Simulation summary

Al3BN3P [#156] by GGA-PBEsol (remark: without LO-TO splitting) -> highest zone-center phonon 911 cm-1
Nb4CN2 [#119] by PET-MAD-S 1.6 (machine-learned potential) (remark: without LO-TO splitting) -> highest zone-center phonon 584 cm-1
Mn2CoSn [#216], -2.4% uniaxial strain along [111] by MACE-MPA-0 (machine-learned potential) (remark: without LO-TO splitting) -> highest zone-center phonon 228 cm-1
Rb2LuGaBr6 [#148] by HSE (remark: without LO-TO splitting) -> highest zone-center phonon 167 cm-1
AgAlSe2 [P-4m2] by r²SCAN (remark: without LO-TO splitting) -> highest zone-center phonon 396 cm-1
Pb3CdSe2Te2 [#160] by r²SCAN (remark: without LO-TO splitting) -> highest zone-center phonon 144 cm-1
CaPtAs2O8 [#12], -1% biaxial strain in the (001) plane by r²SCAN (remark: without LO-TO splitting) -> highest zone-center phonon 941 cm-1
Ba2HfZrP4 [#10] by r²SCAN (remark: without LO-TO splitting) -> highest zone-center phonon 317 cm-1
KLaO2 [#194] by r²SCAN+D3(BJ)-ATM (remark: without LO-TO splitting) -> highest zone-center phonon 446 cm-1
Cu2CdSiSeTe3 [#8], -1% uniaxial strain along [100] by HISS (remark: without LO-TO splitting) -> highest zone-center phonon 404 cm-1
Ba2Nb2O7 [#12] by SevenNet-l3i5 (machine-learned potential) (remark: without LO-TO splitting) -> highest zone-center phonon 862 cm-1
MgScPtCu [#216] by PET-OMAD-S (machine-learned potential) (remark: without LO-TO splitting) -> highest zone-center phonon 286 cm-1
Zr5Zn [#189], +0.75% shear strain between [1-100] and [11-20] by GGA-PBEsol (remark: without LO-TO splitting) -> highest zone-center phonon 190 cm-1
LaBi2O4Br [#123], +1.6% uniaxial strain along [100], other dimensions held by r²SCAN (remark: without LO-TO splitting) -> highest zone-center phonon 503 cm-1
MgZrSiO5 [#9] by GGA-PBEsol (remark: without LO-TO splitting) -> highest zone-center phonon 963 cm-1
Sn3Si6C [#44], +3% biaxial strain in the (001) plane, other dimensions held by GGA-PBEsol (remark: without LO-TO splitting) -> highest zone-center phonon 442 cm-1
PbCdSe2 [R3m], on the lattice of HgCdSe2 by GGA-PBEsol (remark: without LO-TO splitting) -> highest zone-center phonon 229 cm-1
MgY2GeO6 [#148] by PET-OMat-S (machine-learned potential) (remark: without LO-TO splitting) -> highest zone-center phonon 678 cm-1
CdGa2PbAs4 [#121] by GGA-PBEsol (remark: without LO-TO splitting) -> highest zone-center phonon 234 cm-1
chloromagnesite (MgCl2), +3.6% shear strain between [1-100] and [11-20] by HSE06+D3 (remark: without LO-TO splitting) -> highest zone-center phonon 354 cm-1
BaGaAlSe4 [P4/nbm], +1.5% biaxial strain in the (001) plane, other dimensions held by rVV10 (remark: without LO-TO splitting) -> highest zone-center phonon 367 cm-1
C38-type MnAlGe, +2% biaxial strain in the (110) plane, other dimensions held by MACE-MPA-0 (machine-learned potential) (remark: without LO-TO splitting) -> highest zone-center phonon 267 cm-1
Cd2OSe [#122] by r²SCAN (remark: without LO-TO splitting) -> highest zone-center phonon 429 cm-1
BaIn2Ga2 [#139], +1.2% biaxial strain in the (110) plane by r²SCAN (remark: without LO-TO splitting) -> highest zone-center phonon 199 cm-1